Calculated properties

Measurements on Rh (Fm-3m) find a longitudinal speed of sound of 6194 m/s (fcc), a transverse speed of sound of 3465 m/s (polycrystal, 293 K) and a Debye temperature of 478 K (calorimetric, low-temperature limit). When fcc Rh is calculated with GFN1-xTB (tight binding), the longitudinal speed of sound in a polycrystal is 5.060 km/s, the transverse speed of sound in a polycrystal is 2.669 km/s and the elastic Debye temperature is 366.6 K.